crystal, symmetry, case, theory, remark, result
Fe4B3, C2/c, +3% shear strain between [001] and [010], GGA-PBEsol, -, ⟨dNN⟩ 1.948 Å; shortest B nearest-neighbour distance 1.802 Å; longest B bond length in the first coordination shell 2.365 Å
CsRbK2Sr4Bi4, I4mm, "+1.6% biaxial strain in the (001) plane, other dimensions held", r²SCAN, -, direction-averaged hole mass mh (harmonic mean) 0.842 mₑ; median photon energy of the optical transitions 3.254 eV; strain-induced change in total energy 2.179 meV atom⁻¹; mean biaxial stress (tension positive) 0.485 GPa
Mn2Pt3Al, P4mm, -, optB88-vdW, -, density of states N(E) averaged over approximately EF ± 0.2 eV 0.605 states/eV per atom; spin polarization near the Fermi level 24.33 %; maximum spin magnetic moment on a single atom 3.505 μB
HfZr2Mn3, P-3m1, no spin, LDA, "doubtful: the average over energy may be far from the value at the Fermi level itself, and can even change the other way", density of states N(E) averaged over approximately EF ± 0.4 eV 1.500 states/eV per atom
CaCu4In, F-43m, -, HSE, -, calculated energy band gap 0.00 eV
TaNbPt4, P-3m1, -, r2SCAN+rVV10, doubtful: it includes the strain energy of another functional's geometry, heat of formation -0.25 eV per atom
A15 V3Pt, Pm-3n, -2% uniaxial strain along [111], MEAM (force field), -, strain-induced change in total energy 2.135 meV atom⁻¹; axial stress under uniaxial loading (tensile positive) -2.467 GPa
Sr2PdH4, I4/mmm, -, GGA-PBEsol, -, elastic Debye temperature θD 297.9 K
CuFeBi, P4/nmm, "+1.6% uniaxial strain along [001], other dimensions held", PBEsol+SOC, -, density of states N(E) averaged over approximately EF ± 0.2 eV 0.452 states/eV per atom; maximum spin magnetic moment on a single atom 2.508 μB; maximum on-site orbital magnetic moment (absolute value) 0.118 μB
Zn4P6N12S, I-43m, -, HSE, -, calculated smallest valence-to-conduction band gap at the same k-point 5.939 eV
MnNi6In, P4/mmm, -, GGA-PBEsol, -, net magnetization 0.62 μB/atom
hcp Ta, P6_3/mmc, -, WC+SOC, -, density of states N(E) averaged over approximately EF ± 0.2 eV 1.368 states/eV per atom
Yb3InN2, P63/mmc, -, r²SCAN, -, heat of formation -1.04 eV per atom
MoReSe4, -, "2D form, +1% uniaxial strain along a shortest lattice vector, other dimensions held", WC, -, density of states N(E) averaged over approximately EF ± 0.2 eV 0.450 states/eV per atom; strain-induced change in total energy 1.123 meV atom⁻¹; uniaxial stress as force per unit width (positive for tension) 0.888 N/m
Ag2Zn3Ga3, R32, -, PET-OMat-S (machine-learned potential), -, lowest ω_opt(Γ) (< 0 if imaginary) 52.29 cm^-1
KCO2H, Cmcm, -1% biaxial strain in the (100) plane, GGA-PBEsol, -, V/N 13.5 A^3/atom
Cs2BaSrTe2F2, P4mm, at 4.5 GPa, evGW0@PBEsol, -, calculated smallest valence-to-conduction band gap at the same k-point 2.438 eV
SrAuGe2, Cmcm, -, TASK, -, density of states N(E) averaged over approximately EF ± 0.2 eV 0.331 states/eV per atom
Mg2CdZnO4, Pm, -0.8% uniaxial strain along [100], GGA-PBEsol, -, calculated energy band gap 1.43 eV
C12H10Br2CdN2O4, P-1, on the lattice of C12H10Cl2CdN2O4, OFR2, -, calculated smallest valence-to-conduction band gap at the same k-point 2.202 eV
Ti4VGe3, I4/mcm, -, GGA-PBEsol, -, density of states N(E) averaged over approximately EF ± 0.4 eV 0.876 states/eV per atom
Fe2Co3Ge, C2/m, -, r²SCAN, -, net magnetization 1.72 μB/atom
Cu8Al3, C2/m, -, TM, -, density of states N(E) averaged over approximately EF ± 0.4 eV 0.279 states/eV per atom
Sr2RuAlO6, Fm-3m, -, MACE-MPA-0 (machine-learned potential), not the ground state, Voigt–Reuss–Hill shear modulus 82.09 GPa; VRH-averaged elastic modulus E 209.8 GPa; second-order elastic constant C11 250.1 GPa; second-order elastic constant C12 110.8 GPa; second-order elastic constant C44 91.60 GPa; isotropic Poisson ratio (VRH) 0.278
Sr3HfTiO7, I4mm, -, revTPSS, doubtful: it includes the strain energy of another functional's geometry, heat of formation -3.20 eV per atom
Au4AgBi, C2/m, -, GGA-PBEsol, -, V/N 18.9 A^3/atom
Ti2PtNiSi2, R3m, -, r²SCAN, doubtful: two programs disagree under PBEsol, average electron effective mass 2.89 mₑ
Lu2AsTe, P-3m1, -, HSE, doubtful: it includes the strain energy of another functional's geometry, heat of formation -1.50 eV per atom
In4GaAs5, I-4, on the lattice of In4GaP5, r²SCAN, -, Voigt–Reuss–Hill shear modulus 31.71 GPa; VRH-averaged elastic modulus E 85.58 GPa; second-order elastic constant C11 129.3 GPa; second-order elastic constant C12 72.79 GPa; second-order elastic constant C13 81.79 GPa
B7As3Sb4, R3, "-3.6% biaxial strain in the (0001) plane, other dimensions held", GLLB-SC, -, average electron effective mass 0.34 mₑ
B20 PtAl, -, +1% uniaxial strain along [110], MACE-MPA-0 (machine-learned potential), -, V/N 14.7 A^3/atom
V3Co, Pm-3n, -2% uniaxial strain along [001], r²SCAN, -, mass per unit volume 7.233 g/cc; ⟨dNN⟩ 2.358 Å; shortest V nearest-neighbour distance 2.262 Å; longest V bond length in the first coordination shell 2.828 Å; mean lateral strain ε_lat 0.456 %